Simulation summary

We ran r2SCAN+rVV10 on Sb3Cl14Br [I4/m] (remark: doubtful) and found that its directional harmonic mean hole mass ⟨1/mh*⟩⁻¹ is 6.095 m₀.
We ran PBEsol on tetragonal platinum monosulfide [P4₂/m] (applied [100]–[001] shear of +0.75%) (remark: doubtful: the gap is so narrow that the bands may be inverted) and found that its directional harmonic mean hole mass ⟨1/mh*⟩⁻¹ is 0.620 m₀.
When triclinic Cu4 Ge1 S6 Si1 [P1] is calculated with TASK, the directional harmonic mean hole mass ⟨1/mh*⟩⁻¹ is 0.652 m₀.
When monoclinic C₂₂H₁₄N₂ [P2₁/c] (at a pressure of 2 GPa) is calculated with r2SCAN+rVV10, the directional harmonic mean hole mass ⟨1/mh*⟩⁻¹ is 1.947 m₀.